{"compound": "B2 AlRu", "space_group": "Pm-3m", "method": "PBEsol", "density of states within about 0.4 eV of the Fermi level [states/eV per atom]": 0.733}
{"compound": "Nb₃Sb", "space_group": "P4₂/mmc, no. 131", "system": "Ti substituting for Nb (TiNb) (site 2 of 2), 16.7% Ti doping, -1.6% biaxial strain in the (001) plane", "method": "LAK", "remark": "doubtful", "density of states within about 0.4 eV of the Fermi level [states/eV per atom]": 0.699}
{"compound": "CsTiF₃", "space_group": "Pm-3m, no. 221", "method": "PBEsol", "remark": "doubtful", "density of states within about 0.4 eV of the Fermi level [states/eV per atom]": 0.541, "spin polarisation near the Fermi level [%]": 99.96}
{"compound": "Ti₄NbN₅", "space_group": "R-3m, no. 166", "system": "neutral Ti-on-Nb antisite (TiNb), supercell of 40 atoms", "method": "PBEsol", "density of states within about 0.4 eV of the Fermi level [states/eV per atom]": 0.419}
{"compound": "CoPt₂NiSi₄", "space_group": "Pm, no. 6", "method": "LDA", "density of states within about 0.4 eV of the Fermi level [states/eV per atom]": 0.268}
{"compound": "TaMoS2Se2", "space_group": "P-6m2", "system": "In substituting for Mo, 1 in 4", "method": "PBE+D3(BJ)", "density of states within about 0.4 eV of the Fermi level [states/eV per atom]": 0.591}
{"compound": "ScAgSn", "space_group": "P31m", "system": "neutral Sc vacancy, 27-atom cell", "method": "PBEsol", "density of states within about 0.4 eV of the Fermi level [states/eV per atom]": 0.419}
{"compound": "WMo", "space_group": "Cmmm, no. 65", "method": "rSCAN", "remark": "doubtful", "density of states within about 0.4 eV of the Fermi level [states/eV per atom]": 0.510}
{"compound": "Sb2STe2", "space_group": "C2/m", "system": "Bi substituting for Te (2-fold site), 8.33% Bi", "method": "SCAN", "density of states within about 0.4 eV of the Fermi level [states/eV per atom]": 0.120}
{"compound": "MoTaS₄", "space_group": "P-6m2, no. 187", "method": "LDA", "density of states within about 0.4 eV of the Fermi level [states/eV per atom]": 0.335}
{"compound": "CoCuGe₂", "space_group": "Pmn2₁, no. 31", "method": "r2SCAN", "density of states within about 0.4 eV of the Fermi level [states/eV per atom]": 0.397}
{"compound": "Mn₆InGaC₂", "space_group": "Fm-3m, no. 225", "system": "neutral vacant Ga site (VGa), supercell of 40 atoms", "method": "PBEsol", "density of states within about 0.4 eV of the Fermi level [states/eV per atom]": 0.867, "spin polarisation near the Fermi level [%]": -20.48, "net spin moment of the cell [μB]": 38.97, "largest spin moment on one atom [μB]": 1.859}
{"compound": "hexagonal close-packed Os", "system": "neutral N in an interstitial position (Nᵢ), 36-atom supercell at +1.5% (0001) epitaxial strain", "method": "PBE", "density of states within about 0.4 eV of the Fermi level [states/eV per atom]": 0.584}
{"compound": "HfTi₄N₅", "space_group": "Immm, no. 71", "method": "PBEsol", "density of states within about 0.4 eV of the Fermi level [states/eV per atom]": 0.401}
{"compound": "Zr₅Al₂C₃", "space_group": "C2/m, no. 12", "method": "PBE", "density of states within about 0.4 eV of the Fermi level [states/eV per atom]": 0.347}
{"compound": "TiIrO₄", "space_group": "I-4m2, no. 119", "method": "PBE", "remark": "doubtful", "density of states within about 0.4 eV of the Fermi level [states/eV per atom]": 0.488}